Calculated properties

BeCd3S4 (I-42m) was studied in DFT (r2SCAN), where its unit cell dimension a equals 5.634 Å and its cell length c equals 11.12 Å.

Within DFT (r2SCAN), the N<sub>O</sub> defect in calcium iridate (P6<sub>3</sub>22) (1 in every 18 substituted) is found to have a unit cell dimension a of 5.511 Å, a cell length c of 5.165 Å, an average distance from the impurity site to the 2 nearest atoms of 1.904 Å and a change in cell volume per atom of 0.409 %.

Gd substituting for Ca in CaSnO3 (R-3) (12.5% Gd) was studied in DFT (PBEsol), where its unit cell dimension a equals 5.546 Å, its cell length c equals 15.18 Å, its average distance from the impurity site to the 6 nearest atoms equals 2.329 Å and its change in cell volume per atom equals 1.206 %.

Within DFT (r2SCAN), Ca1 In1 Pd1 (P31m) is found to have a unit cell dimension a of 7.572 Å and a cell length c of 4.077 Å.

Ba2 Mn1 Pt3 Sn4 (P-4m2) was studied in DFT (r2SCAN), where its unit cell dimension a equals 4.726 Å and its cell length c equals 11.00 Å.

Al1 Co2 Ir2 Ti2 Zn1 (P-4m2) was studied in DFT (r2SCAN), where its unit cell dimension a equals 4.227 Å and its cell length c equals 5.976 Å.

Within DFT (r2SCAN), the Al<sub>Si</sub> defect in Co7 Si2 Y3 (C2/m) (1 in every 6 substituted) is found to have a unit cell dimension a of 8.879 Å, a lattice parameter b of 5.129 Å, a cell length c of 8.258 Å, an average distance from the impurity site to the 6 nearest atoms of 2.427 Å and a change in cell volume per atom of 0.680 %.

gallium(I) chloride (C2/m) was studied in rVV10, where its unit cell dimension a equals 9.013 Å, its lattice parameter b equals 4.737 Å and its cell length c equals 5.814 Å.

Within DFT (r2SCAN), cesium hexachloroselenate(IV) (Fm-3m) is found to have a unit cell dimension a of 10.40 Å. In experiments on it, a = 10.27 Å (K2PtCl6 type).

Within DFT (r2SCAN), the N<sub>O</sub> defect (site 3 of 3) in O5 Sc6 (C2/m) (1 in every 15 substituted) is found to have a unit cell dimension a of 5.473 Å, a lattice parameter b of 9.452 Å, a cell length c of 5.469 Å, an average distance from the impurity site to the 6 nearest atoms of 2.193 Å and a change in cell volume per atom of 0.287 %.

The Ni<sub>Cr</sub> defect in Cr3 Cu2 S8 Ta1 (R-3m) (1 in every 6 substituted) was studied in DFT (r2SCAN) (remark: not the ground state), where its unit cell dimension a equals 7.067 Å, its cell length c equals 16.95 Å, its average distance from the impurity site to the 6 nearest atoms equals 2.395 Å and its change in cell volume per atom equals -0.647 %.

Within DFT (r2SCAN), the Cd<sub>Ca</sub> defect in Al4 Ca1 Ni2 Sc1 (Amm2) (1 in every 4 substituted) is found to have a unit cell dimension a of 6.873 Å, a lattice parameter b of 3.997 Å, a cell length c of 9.680 Å, an average distance from the impurity site to the 13 nearest atoms of 3.016 Å and a change in cell volume per atom of -1.862 %.

A two-dimensional (2D) nanosheet of ordered HfS<sub>1.75</sub>Se<sub>0.25</sub> was studied in DFT (PBEsol), where its unit cell dimension a equals 3.612 Å, its lattice parameter b equals 12.50 Å and its distance between the outermost atomic planes equals 3.107 Å.

Co1 Rh4 (R-3m) was studied in DFT (r2SCAN), where its unit cell dimension a equals 2.668 Å, its cell length c equals 32.32 Å, its D<sub>calc</sub> equals 11.76 g/cc, its nearest-neighbor distance averaged over all atoms equals 2.611 Å and its shortest interatomic distance equals 2.574 Å.

Within DFT (PBEsol), Rh substituting for Co in Ir2CoPt (P4mm) (1 in 8) is found to have a unit cell dimension a of 2.692 Å, a cell length c of 7.478 Å, an average distance from the impurity site to the 12 nearest atoms of 2.661 Å and a change in cell volume per atom of 0.858 %.

The Co<sub>Fe</sub> defect in Ca2 Fe1 La1 O6 (R-3) (1 in every 4 substituted) was studied in DFT (r2SCAN) (remark: not the ground state), where its unit cell dimension a equals 5.828 Å, its cell length c equals 13.42 Å, its average distance from the impurity site to the 6 nearest atoms equals 1.865 Å and its change in cell volume per atom equals -0.163 %.